Computed values

Mg₂Cs₂AsSb in P4mm, tetragonal | PET-MAD-S 1.6 (machine-learned potential) (remark: without LO-TO splitting) | ω_max(Γ): 264 cm⁻¹
SnGe2 in Imm2 | MACE-MPA-0 (machine-learned potential) (remark: without LO-TO splitting) | ω_max(Γ): 226 cm⁻¹
SnPd₄ in Cmmm, orthorhombic | vdW-DF (remark: without LO-TO splitting) | ω_max(Γ): 184 cm⁻¹
Ru6ZnSi in P4/mmm | r2SCAN (remark: without LO-TO splitting) | ω_max(Γ): 268 cm⁻¹
SnCo₂Sc in Fm3̄m, cubic, -1.5% biaxial strain in the (001) plane | r2SCAN (remark: without LO-TO splitting) | ω_max(Γ): 278 cm⁻¹
Rb₂K₂CsF₅ in C2/m, monoclinic, -1% uniaxial strain along [001] | r2SCAN (remark: without LO-TO splitting) | ω_max(Γ): 248 cm⁻¹
InHgSe in P6̄m2, hexagonal | MACE-MPA-0 (machine-learned potential) (remark: without LO-TO splitting) | ω_max(Γ): 204 cm⁻¹
F in I4/m, tetragonal, at 0.5 GPa | PBEsol+D3(BJ) (remark: without LO-TO splitting) | ω_max(Γ): 935 cm⁻¹